Simulation summary

CoSi in No. 198, substrate-free layer, 1.27 nm thick, parallel to the (111) plane, 20 atomic layers, unlike faces with the top one Co-terminated and cut 0.71 Å above the next Si layer, 300 K, current along [10-1], by projection on atomic spheres by DFT (r2SCAN) (remark: magnetic here, unlike the bulk, perhaps spuriously; functionals differ widely on its moments) => fraction of the ballistic conductance carried by layer 19 from the top (Co) 20.8 %, fraction of the ballistic conductance carried by layer 20 from the top (Si) 2.4 %